DFT results

LaAgZn₆Al₄Ta₄O₂₄ (P23) by r2SCAN => enthalpy of formation -2.63 eV atom⁻¹
Cs₃GeTe₃ (C2/c), without spin polarization by r2SCAN+rVV10 => enthalpy of formation -1.01 eV atom⁻¹
Rb₂PdTeO₅ (Cmcm) by r2SCAN => enthalpy of formation -1.31 eV atom⁻¹
ErTa₇O₁₉ (P6̄c2) by r2SCAN => enthalpy of formation -3.20 eV atom⁻¹